Computed values

formula, symmetry, method, electronic density of states near the Fermi level (within about 0.4 eV) [states/eV per atom]
In, I4/mmm, r²SCAN, 0.413